Calculated properties

Calculations on the reaction O-H* + SiMe2(NMe2)2 → O-SiMe2(NMe2)* + HNMe2 (SiMe2(NMe2)2 = bis(dimethylamino)dimethylsilane) on amorphous TiO2 with 4.1×10¹⁴ OH/cm² (1.46 nm² supercell, gas pressure 10 Pa) with transition-state theory on optB88-vdW//r²SCAN+rVV10 (remark: r2SCAN+rVV10 missed its lab check on sticking probabilities; one patch of a glass that a learned potential made; the saddle may be that of another motion) yield a log10 of the net rate per site in s⁻¹ at 150 °C, ignoring competing reactions of 4.3, a log10 of the net rate per site in s⁻¹ at 250 °C, ignoring competing reactions of 3.5, a log10 of the net rate per site in s⁻¹ at 350 °C, ignoring competing reactions of 2.2 and a log10 of the net rate per site in s⁻¹ at 450 °C, ignoring competing reactions of 1.2. With transition-state theory on rev-vdW-DF2//r²SCAN+rVV10, we obtain for the reaction [C4H9S]* + Ru(EtCp)2 → EtCp* + [C4H9S]Ru(EtCp) (Ru(EtCp)2 = bis(ethylcyclopentadienyl)ruthenium) at a full inhibitor layer of butanethiol (bound by BuSH + OH* → C4H9S* + H2O; 3.1 per nm²), less one molecule per cell, on amorphous Ta2O5 with 4.7×10¹⁴ OH/cm² (1.27 nm² supercell, gas pressure 10 Pa) (remark: not checked against measurements; from a constrained structure, not a true saddle; one patch of a glass that a learned potential made; the products lie above the transition state; the slab has a lower form; with estimated vibrations) a log10 of the net rate per site in s⁻¹ at 150 °C, ignoring competing reactions of -16.5, a log10 of the net rate per site in s⁻¹ at 250 °C, ignoring competing reactions of -13.7 and a log10 of the net rate per site in s⁻¹ at 350 °C, ignoring competing reactions of -11.9. With transition-state theory on rev-vdW-DF2//r²SCAN+rVV10, we obtain for the reaction MoCl5 → MoCl4* + Cl* at a full inhibitor layer of methanethiol (bound by MeSH → CH3S* + ½ H2; 7.8 per nm²) on bare Mo(110) (1.54 nm² cell, gas at 10 Pa) (remark: not checked against measurements; a product has no bond to the surface, and might desorb; an unconfirmed saddle; each molecule is taken to wait as the bound ion; the adsorbed precursor is ionized, so this holds only at about one per cell; the product can fall back, so it assumes a further step that takes 1 s; with estimated vibrations) a log10 of the net rate per site in s⁻¹ at 250 °C, ignoring competing reactions of -11.8, a log10 of the net rate per site in s⁻¹ at 400 °C, ignoring competing reactions of -9.5 and a log10 of the net rate per site in s⁻¹ at 550 °C, ignoring competing reactions of -9.1. With transition-state theory on optB88-vdW//r²SCAN+rVV10, we obtain for the reaction OH* + tBuCOOH → O2CtBu* + H2O (tBuCOOH = pivalic acid) on amorphous SiO2 with 4.1×10¹⁴ OH/cm² (1.45 nm² supercell, gas pressure 10 Pa) (remark: r2SCAN+rVV10 missed its lab check on sticking probabilities; one patch of a glass that a learned potential made; the saddle covers only part of the step; the slab has a lower form) a log10 of the net rate per site in s⁻¹ at 150 °C, ignoring competing reactions of -2.2, a log10 of the net rate per site in s⁻¹ at 250 °C, ignoring competing reactions of -0.5, a log10 of the net rate per site in s⁻¹ at 350 °C, ignoring competing reactions of -0.7 and a log10 of the net rate per site in s⁻¹ at 450 °C, ignoring competing reactions of -0.9.